First-principles data

B2 CuTi [Pm3̄m] | DFT-r2SCAN | elastic constant C12: 121.8 GPa | elastic constant C44: 73.87 GPa | largest spin moment on one atom: 0.663 μB | Poisson's ratio (Hill average): 0.345 | longitudinal speed of sound in a polycrystal: 5.613 km/s | transverse speed of sound in a polycrystal: 2.729 km/s; vs observed: CuTi (amorphous): Poisson's ratio = 0.36 (293 K)
FeGa₂Ir₃ [P4/mmm], +1% biaxial strain parallel to (110) | SevenNet-0 (machine-learned potential) | energy relative to the unstrained cell: 2.187 meV/atom | mean in-plane stress, positive in tension: 2.417 GPa